First-principles data

At the HSE06+D3(BJ) level, interstitially incorporated H close to where an amorphous Al2O3 film meets a single layer of MoS2 (interface 2, 0.1 Å deep in monolayer MoS2, binds 1 O when in charge state +1 and 1 Al when in charge state -1) (remark: one site in one model; one charge is only metastable; includes a wider rearrangement of the stack; not converged with the cell's size; this method missed its lab check; includes rebonding) shows a vertical transition level εv(-1 → 0) above the monolayer MoS2 valence band maximum of 0.28 eV, a reorganisation energy released in charge state 0 after vertical charge transition from -1 of 2.72 eV and an offset ΔQ of the potential energy minima in the configuration coordinate diagram, 0/-1 of 11.9 amu^½ Å.